## TlSe in Fm-3m
isotropic Eliashberg theory in PBEsol results
isotropic Eliashberg Tc: 5.9 K

## FeNiSn4 in I422
DFT (r2SCAN) results
theoretical density: 8.56 g/cm^3
decomposition energy ΔEd (compound minus competing phases): 151 meV atom⁻¹
E_coh per atom: 3.65 eV per atom
DOS at the Fermi level: 0.43 per eV per atom